DFT-PBE predicts that the barium chloride BaCl₃ (Pm3̄m, no. 221) (no spin) has a ΔHf of -1.7 eV atom⁻¹.
DFT-PBE predicts that the cesium niobium nitride CsNbN₂ (P4₁2₁2, no. 92) has a ΔHf of -0.8 eV atom⁻¹.
DFT-r2SCAN predicts that the hafnium copper antimonide Hf₅CuSb₃ (P6₃/mcm, no. 193) has a ΔHf of -0.5 eV atom⁻¹.
DFT-PBE gives the potassium gallium selenide KGaSe₂ (I4/mcm, no. 140) a ΔHf of -0.9 eV atom⁻¹.